First-principles data

HSE06 on r²SCAN+rVV10 geometries run on monolayer GeSe in the SnS structure, at +4% strain along the zigzag axis with the other axis held, relaxed from a polar start (remark: not checked against measurements) finished: in-plane 2D polarization = 450 pC/m, effective charge of a metal atom over its polar displacement = 4.2 e